DFT results

According to DFT-PBEsol, ZrW3O8 (P1) (remark: doubtful: the cell and its end members may not have kept one structure) has an energy of mixing from ZrO2 and WO2 in the P21/c structure of 65.80 meV/atom.